First-principles data

r²SCAN+rVV10 predicts that FeH(OH)F₂·H₂O (C2/m, No. 12) (species: H2, start: crystal) has a mass that the first step gives off as H2 of 0.41 %.